Calculated properties

Compound & Symmetry & Case & Theory & Remark & Result \\
\hline
ZrBr* scission (→ Zr* + Br*) on ZrSi2(021), Si-terminated, with lattice parameters c < a < b & - & - & rev-vdW-DF2 & - & Zr-Br distance in the transition state (breaking bond) 3.37 Å; magnitude of the transition state's imaginary frequency (rigid slab) 72 cm-1; net Bader charge on the adsorbate in the transition state 0.47 e; zero-point correction to the forward barrier -0.01 eV \\
amorphous InGaZnO_x (In/Ga/Zn molar ratio 1/3/6) & - & O atom (bonded to 2 Ga and 2 Zn; 3.46 Å from the defect) at interstitial H (charge +1; as a hydroxyl; nearest metals Ga at 2.4 Å, Zn at 2.6 Å, Zn at 2.6 Å, Ga at 2.8 Å and Zn at 3.1 Å) & r2SCAN & not checked against measurements; a learned potential made the glass; without the cell's charged background, about 0.2 eV higher per unit of positive charge; with the core hole its sign may differ & initial-state O 1s binding-energy shift (relative to its element's mean in the defect-free film) 0.46 eV; initial-state O 1s binding-energy shift (relative to the same atom without the defect) -0.03 eV \\
amorphous Ga-Zn mixed oxide with a molar Ga-to-Zn ratio of 2:1 & - & Zn atom (bonded to 4 O; 2.05 Å from the defect) at an O vacancy (charge +2; the missing O was bonded to 2 Ga and 1 Zn; nearest metals Ga at 1.9 Å, Ga at 2.0 Å, Zn at 2.0 Å, Zn at 3.2 Å and Ga at 3.3 Å) & r2SCAN & such values missed their lab check; a learned potential made the glass; includes a lasting rearrangement of the glass & quadrupole coupling C_Q of ⁶⁷Zn 21.9 MHz; field-gradient asymmetry η 0.13 \\
zinc-blende GaAs & F-43m & B on Ga's site next to interstitial H, charge 0, spin 1/2, about C3v symmetry, nucleus: H with 1 B at 1.23 Å, part of the defect, 2.02 Å from the atom with the most spin & PBEsol on HSE06 geometries & - & isotropic ¹H hyperfine coupling a 60.9 MHz; axial ¹H hyperfine coupling b (A∥ = a + 2b) 18.3 MHz; net spin on the atom (in its Voronoi cell) 0.118 electrons \\
β-Ga2O3 & C2/m & W on Ga's site, charge +1, spin 1, on the Ga site with 6 O at a mean 2.00 Å, about C1 symmetry, nucleus: Ga with 4 O at 1.82 to 1.87 Å, 3.36 Å from the atom with the most spin & HSE06 & the isotropic part lacks core polarization & principal ⁶⁹Ga hyperfine value (smallest in size) 37.6 MHz; principal ⁶⁹Ga hyperfine value (middle in size) 38.0 MHz; principal ⁶⁹Ga hyperfine value (largest in size) 42.7 MHz \\
amorphous In-Zn mixed oxide with a molar In-to-Zn ratio of 1:1 & - & In atom (bonded to 5 O; 3.42 Å from the defect) at interstitial H (charge -1; as a hydroxyl; nearest metals Zn at 2.3 Å, Zn at 2.5 Å, In at 2.8 Å, Zn at 3.3 Å and In at 3.3 Å) & LAK on r2SCAN geometries & such values missed their lab check, which had only other elements; a learned potential made the glass; it may ionize in a larger cell; metals trap two of the electrons, and in HSE06 such forms are almost never as stable as charge +1 & quadrupole coupling C_Q of ¹¹⁵In 273 MHz \\
gaseous NbCl5(PH3) & - & name: pentachloro(phosphine)niobium & G0W0@ωB97X-D3(BJ)//ωB97X-D3(BJ) & not checked against measurements & binding energy of occupied level 1 (counted from the highest, with levels of like energy grouped) 10.6 eV; binding energy of occupied level 2 (counted from the highest, with levels of like energy grouped) 10.7 eV; binding energy of occupied level 3 (counted from the highest, with levels of like energy grouped) 11.4 eV; binding energy of occupied level 4 (counted from the highest, with levels of like energy grouped) 12.7 eV; binding energy of occupied level 5 (counted from the highest, with levels of like energy grouped) 13.1 eV; binding energy of occupied level 6 (counted from the highest, with levels of like energy grouped) 13.5 eV \\
AlCpI adsorbed on Al-terminated NiAl(100) & - & - & rev-vdW-DF2 & an adsorbate's ring lies on the surface, and has nearly left its metal; some starts fell apart, so it may be short-lived & net Bader charge on the adsorbate -3.05 e; work function change on adsorption (one adsorbate per 1.0 nm²) -0.07 eV; highest harmonic wavenumber of the adsorbate 2945 cm-1 \\
Mo at the Σ9 (221)[1-10] symmetric tilt grain boundary in fcc Ir & - & substituting for Ir, 2.25 solute atoms per nm² & PBEsol with spin–orbit coupling + Landauer transport & the same calculation in r2SCAN missed its lab check on pure metals' clean boundaries; may not be converged & specific resistance added to the clean boundary's 0.1 fΩ m²; specific resistance 0.771 fΩ m²; mean electron reflection probability 59.1 %; Landauer conductance per area 0.7660 ×10¹⁵ S/m² \\
hydroxylated bixbyite In2O3(111), with 3.4 bridging OH per nm² & - & N atom (in C8H24N4Ta; bonded to 2 C and Ta, and to In of the surface) of the adsorbed product of the step O-H* + Ta(NMe2)5 → O-Ta(NMe2)4* + HNMe2, coverage 0.56 per nm² & PBEsol ΔSCF on r2SCAN+rVV10 geometries & not checked against measurements; the product may have lower forms & core-level N 1s binding-energy shift (relative to N bonded to 2 C and Ta in gaseous Ta(NMe2)5, a mean over 5 such atoms) -0.64 eV \\
TiAl (titanium aluminide) & P4/mmm, tetragonal & Cl randomly substituted for Al, 5.9 per 100 lattice sites, or 12% of the Al sites & PBEsol & many defects may have changed form on relaxing & density of states at the Fermi level 0.88 states/(eV atom) \\
subsurface interstitial O under the stepped Ru(10-15) surface & - & the most weakly bound atom of an adsorbed layer of 14.8 O atoms/nm² (15 per cell), with the others left on the surface, most stable site 2.15 to 4.3 Å deep & BEEF-vdW on rescaled rev-vdW-DF2 geometries & the same calculation in rev-vdW-DF2 missed its lab check on pure metals & energy relative to O on the surface 2.63 eV \\
amorphous In-Ga mixed oxide with a molar In-to-Ga ratio of 3:1 & - & O atom (bonded to 3 In and 1 Ga; to 2 In and 1 Ga without the defect; 2.56 Å from the defect) at an O vacancy holding two H (charge +2; as one H on metal and a hydroxyl; the missing O was bonded to 3 In and 1 Ga; nearest metals Ga at 2.0 Å, In at 2.1 Å, In at 2.2 Å, In at 2.4 Å and In at 3.6 Å) & LAK on r2SCAN geometries & such values missed their lab check; a learned potential made the glass & quadrupole coupling C_Q of ¹⁷O 2.80 MHz \\
amorphous InGaZnO_x (In/Ga/Zn molar ratio 3/2/1) & - & O atom (bonded to 2 In and 2 Ga; to 2 In and 1 Ga without the defect; 3.13 Å from the defect) at an O vacancy holding one H (charge -1; as H on metal; the missing O was bonded to 2 In, 1 Ga and 1 Zn; nearest metals Zn at 1.8 Å, Ga at 2.0 Å, In at 2.2 Å, In at 2.6 Å and In at 3.3 Å) & r2SCAN & not checked against measurements; a learned potential made the glass; it may ionize in a larger cell; metals trap two of the electrons, and in HSE06 such forms are almost never as stable as charge +1; includes a lasting rearrangement of the glass; without the cell's charged background, about 0.2 eV higher per unit of positive charge; with the core hole its sign may differ & initial-state O 1s binding-energy shift (relative to its element's mean in the defect-free film) 0.16 eV; initial-state O 1s binding-energy shift (relative to the same atom without the defect) 0.24 eV \\
two-Si-backed N dangling-bond trap near Si3N4 on polar-face GaN & - & 3.3 Å into the amorphous Si3N4 from interface 2, the N face, (000-1), of GaN against Si3N4, total charge 0, reaction: N• + H2 → N-H + H & HSE06 & one path at one site in one model; not checked against measurements & reaction energy from separated reactants to separated products 0.11 eV \\
β-silicon nitride & P63/m, hexagonal & Va_{N}-Ti_{Si}, on the N site with 3 Si neighbours at a mean 1.74 Å, net spin 1 μB at charge -2 and 2 μB at charge -3 & HISS & the spin is unsure; such values missed their lab check & relaxation energy (charge -2, from the geometry of charge -3) 0.69 eV; Huang Rhys factor (charge -2, from the geometry of charge -3) 10; effective phonon energy (charge -2, along the -2/-3 configuration coordinate) 57 meV; relaxation energy (charge -3, from the geometry of charge -2) 0.65 eV; Huang Rhys factor (charge -3, from the geometry of charge -2) 9.6; effective phonon energy (charge -3, along the -2/-3 configuration coordinate) 55 meV \\
zinc-blende cadmium telluride & F-43m, cubic & H_{i}-Na_{Cd}, charge 0, C3v symmetry, local vibrational mode: the 2nd highest of 4, a bend or wag of H across its bond to Te, 2-fold degenerate & r2SCAN & - & isotope shift of the harmonic wavenumber (D in place of the defect's H) -107.8 cm-1; harmonic H/D wavenumber ratio (D in place of the defect's H) 1.396 \\
amorphous Ga-Zn oxide (Ga:Zn = 1:2) & - & O atom (neighbours Ga at 1.83 Å (which has 4 O), Zn at 1.90 Å (3 O), Zn at 2.00 Å (5 O); 2.53 Å from the defect) at an O vacancy (charge +1; the missing O was bonded to 2 Ga and 1 Zn; nearest metals Zn at 1.4 Å, Ga at 2.1 Å, Ga at 2.5 Å, Ga at 2.7 Å and Ga at 3.3 Å) & HSE06 on r2SCAN geometries & a learned potential made the glass; this form is never the stable one in HSE06 & net s spin on the atom (in its PAW sphere) 0.008 electrons; net p spin on the atom (in its PAW sphere) 0.055 electrons \\
alpha-quartz SiO2 & P3221 & interstitial Li, charge +1, C2 symmetry, local vibrational mode: the only one, mostly of atoms other than the defect's Li, in a phonon gap & r2SCAN & - & share of the mode's kinetic energy (on an O 1.97 Å from the defect's Li, the higher in share of 2 such) 0.19; share of the mode's kinetic energy (on an O 1.97 Å from the defect's Li, the lower in share of 2 such) 0.18; share of the mode's kinetic energy (on an O 1.95 Å from the defect's Li, the higher in share of 2 such) 0.16; share of the mode's kinetic energy (on an O 1.95 Å from the defect's Li, the lower in share of 2 such) 0.14; share of the mode's kinetic energy (on a Si 2.55 Å from the defect's Li) 0.06; share of the mode's kinetic energy (on a Si 2.59 Å from the defect's Li) 0.05 \\
amorphous InGaZnO_x (In/Ga/Zn molar ratio 5/1/3) & - & In atom (bonded to 5 O; 2.54 Å from the defect) at interstitial H (charge +1; as a hydroxyl; nearest metals Ga at 2.3 Å, In at 2.5 Å, Ga at 2.8 Å, In at 2.9 Å and Zn at 3.0 Å) & r2SCAN & not checked against measurements; a learned potential made the glass; includes a lasting rearrangement of the glass; without the cell's charged background, about 0.2 eV higher per unit of positive charge; with the core hole its sign may differ & initial-state In 1s binding-energy shift (relative to its element's mean in the defect-free film) -0.01 eV; initial-state In 1s binding-energy shift (relative to the same atom without the defect) 0.23 eV \\
gaseous SnMe2(SiH3) & - & name: dimethyl(silyl)tin & binary-encounter-Bethe (BEB) theory on G0W0 levels//ωB97X-D3(BJ) & this method missed its lab check & peak total electron-impact ionization cross section 16.2 Å² \\
a-InGaZnO4 (cooling rate 3 K/ps) & - & O atom (bonded to 1 In, 1 Ga and 2 Zn; 3.29 Å from the defect) at an O vacancy with one H 3.7 Å away (charge -1; as H on metal; the missing O was bonded to 1 In, 1 Ga and 2 Zn; the metals nearest to the vacant site are Ga at 1.2 Å, Ga at 1.7 Å, Ga at 2.8 Å, Zn at 3.0 Å and In at 3.3 Å) & HSE06 on r2SCAN geometries & such values missed their lab check; a learned potential made the glass; it may ionize in a larger cell; metals trap two of the electrons, and in HSE06 such forms are almost never as stable as charge +1; the sign means little, as η is near 1 & quadrupole coupling C_Q of ¹⁷O -3.20 MHz \\
adsorbate-free W(110) & - & O atom (bonded to C, and to W of the surface) of intact adsorbed W(CO)6, coverage 0.88 per nm² & r2SCAN on r2SCAN+rVV10 geometries & partly dissociated, with a bond stretched by over 18%; at best metastable, as a reacted form is lower & Bader charge of O (ground state) -1.17 e; Bader charge of O (with the core hole, counting its charge) -0.77 e; adsorbate's gain of Bader electrons with the core hole (which overstates the charge transfer) 0.87 \\
reaction of the F⁻ anion with the silicon nitride model compound SiF3-NHSiH3 to break the Si–N bond under aqueous conditions & - & 2 further explicit waters, etchant at 1 mol/L, associative path & r2SCAN-D4/SMD//B3LYP-D4 & this method missed its lab check; in ωB97M-V/SMD it lies below a neighboring minimum, so is no barrier from that side & Gibbs energy of the second transition state relative to the separated reactants (Si-O forms, 25 °C) -12.7 kJ/mol \\